Formula; Symmetry; Theory; Result
BaIn2Ge2; I4/mmm; r²SCAN; "Im ε_inter at ħω = 0.5 eV 16; Im ε_inter at ħω = 0.75 eV 10; Im ε_inter at ħω = 1 eV 6.1; Im ε_inter at ħω = 1.25 eV 6.9; Im ε_inter at ħω = 1.5 eV 13; Im ε_inter at ħω = 2 eV 19"
MgZn3; P63/mmc; r²SCAN; "Im ε_inter at ħω = 3 eV 8.1; Im ε_inter at ħω = 5 eV 1.5"
ZrFe5; P6/mmm; r²SCAN; "Im ε_inter at ħω = 0.5 eV 40; Im ε_inter at ħω = 0.75 eV 47; Im ε_inter at ħω = 1 eV 38; Im ε_inter at ħω = 1.25 eV 33; Im ε_inter at ħω = 1.5 eV 35; Im ε_inter at ħω = 2 eV 23"
tetragonal Ta-Rh-Ir compound Ta4Rh5Ir4; No. 87; r²SCAN; "Im ε_inter at ħω = 0.5 eV 98; Im ε_inter at ħω = 0.75 eV 66; Im ε_inter at ħω = 1 eV 46; Im ε_inter at ħω = 1.25 eV 41; Im ε_inter at ħω = 1.5 eV 37; Im ε_inter at ħω = 2 eV 31"
orthorhombic La-Cu-Al compound La2CuAl; No. 44; r²SCAN; "Im ε_inter at ħω = 3 eV 12; Im ε_inter at ħω = 5 eV 6.9"
rhombohedral Sr-La-Ir compound SrLa2Ir9; No. 166; r²SCAN; "Im ε_inter at ħω = 0.5 eV 95; Im ε_inter at ħω = 0.75 eV 62; Im ε_inter at ħω = 1 eV 49; Im ε_inter at ħω = 1.25 eV 37; Im ε_inter at ħω = 1.5 eV 39; Im ε_inter at ħω = 2 eV 31"
rhombohedral Ba-Cu-Al compound Ba2CuAl; No. 160; r²SCAN+rVV10; "Im ε_inter at ħω = 3 eV 3.2; Im ε_inter at ħω = 5 eV 2.7"
LaTiP2; R-3m; r²SCAN; "Im ε_inter at ħω = 0.5 eV 22; Im ε_inter at ħω = 0.75 eV 13; Im ε_inter at ħω = 1 eV 13; Im ε_inter at ħω = 1.25 eV 11; Im ε_inter at ħω = 1.5 eV 11; Im ε_inter at ħω = 2 eV 13"
Zr4RhSi; P4/mcc; r²SCAN; "Im ε_inter at ħω = 3 eV 15; Im ε_inter at ħω = 5 eV 8.9"
orthorhombic Sc-Pd-Cu-Ga compound Sc2PdCuGa4; No. 38; r²SCAN; "Im ε_inter at ħω = 3 eV 14; Im ε_inter at ħω = 5 eV 9.7"
rhombohedral Ca-Cu-Zn compound Ca2Cu2Zn15; No. 166; r²SCAN; "Im ε_inter at ħω = 3 eV 13; Im ε_inter at ħω = 5 eV 4.7"
LaCu2AlGe; P4/nmm; r²SCAN; "Im ε_inter at ħω = 3 eV 12; Im ε_inter at ħω = 5 eV 9.6"